Mn_Si substitutional defect at the (101) twin boundary in C54-type TiSi2, minimum-energy site, area per solute 0.80 nm², a < b < c convention; DFT-r2SCAN; minimum Mn-Si distance from the solute: 2.48 Å; minimum Mn-Ti distance from the solute: 2.67 Å; Bader charge on the Mn solute atom: 0.15 e; atomic magnetic moment of the Mn solute, Hirshfeld partitioning: 3.28 Bohr magnetons; Voronoi volume of the Mn solute: 13.8 Å³